Computed values

formula; symmetry; case; functional; remark; result
CrS2; R3m; sheet, 1 layer; PBEsol+DMFT; -; "largest local d moment surviving at long times in the paramagnet 0.058 Bohr magnetons; max. d-shell μ_inst 1.914 Bohr magnetons"
VNiGa; I4mm; neutral Vac(Ni) defect, 27 atoms per supercell; PBEsol+DMFT; -; "largest local d moment surviving at long times in the paramagnet 0.372 Bohr magnetons; max. d-shell μ_inst 1.955 Bohr magnetons"
FeAg2ZnO4; P2/m; neutral V(Ag) defect (site 1 of 2), 32 atoms per supercell; PBEsol+DMFT; -; "largest local d moment surviving at long times in the paramagnet 3.806 Bohr magnetons; max. d-shell μ_inst 3.931 Bohr magnetons"
FeCr2S4; C2/m; -; PBEsol+DMFT; -; "largest local d moment surviving at long times in the paramagnet 0.518 Bohr magnetons; max. d-shell μ_inst 2.014 Bohr magnetons; mass enhancement m*/m 1.556"
AlNbO4; C2/c; (0 1 0) slab, slab thickness = 5.0 Å; PBEsol+DMFT; -; "largest local d moment surviving at long times in the paramagnet 0.000 Bohr magnetons; max. d-shell μ_inst 1.377 Bohr magnetons"
Y3Fe2Ge7; P2/m; -; PBEsol+DMFT; -; "largest local d moment surviving at long times in the paramagnet 0.295 Bohr magnetons; max. d-shell μ_inst 1.712 Bohr magnetons"
ScPdSi; Pnma; (0 0 1) slab, slab thickness = 3.7 Å; PBEsol+DMFT; -; "largest local d moment surviving at long times in the paramagnet 0.022 Bohr magnetons; max. d-shell μ_inst 0.739 Bohr magnetons; mass enhancement m*/m 1.008"
Ta3VW4; P4/mmm; -; PBEsol+DMFT; -; "largest local d moment surviving at long times in the paramagnet 0.147 Bohr magnetons; max. d-shell μ_inst 1.782 Bohr magnetons; mass enhancement m*/m 1.039"
CaMnF6; R-3; Cu(Ca) defect, site fraction 1/4; PBEsol+DMFT; -; "largest local d moment surviving at long times in the paramagnet 2.956 Bohr magnetons; max. d-shell μ_inst 3.100 Bohr magnetons"
CrRh7; Fm-3m; Mo(Cr) defect, site fraction 1/4; PBEsol+DMFT; -; "largest local d moment surviving at long times in the paramagnet 2.784 Bohr magnetons; max. d-shell μ_inst 3.268 Bohr magnetons"
TaFeGe; P-62m; (10-10) slab, slab thickness = 5.4 Å; PBEsol+DMFT; -; "largest local d moment surviving at long times in the paramagnet 1.730 Bohr magnetons; max. d-shell μ_inst 2.287 Bohr magnetons"
Ti5Co3Al2; P4/mmm; -; PBEsol+DMFT; -; "largest local d moment surviving at long times in the paramagnet 0.552 Bohr magnetons; max. d-shell μ_inst 1.667 Bohr magnetons; mass enhancement m*/m 1.587"
CrPd9Au2; P4/mmm; -; PBEsol+DMFT; not the ground state; "largest local d moment surviving at long times in the paramagnet 4.088 Bohr magnetons; max. d-shell μ_inst 4.216 Bohr magnetons"
Ta3V2N5; P-6m2; -; PBEsol+DMFT; -; "largest local d moment surviving at long times in the paramagnet 0.027 Bohr magnetons; max. d-shell μ_inst 1.682 Bohr magnetons"
RuNbO4; P-421m; -; PBEsol+DMFT; -; "largest local d moment surviving at long times in the paramagnet 0.547 Bohr magnetons; max. d-shell μ_inst 1.461 Bohr magnetons; mass enhancement m*/m 2.140"
stannite-type Cu2ZnGeTe4; -; Cr(Zn) defect, site fraction 1/4; PBEsol+DMFT; -; "largest local d moment surviving at long times in the paramagnet 4.582 Bohr magnetons; max. d-shell μ_inst 4.632 Bohr magnetons"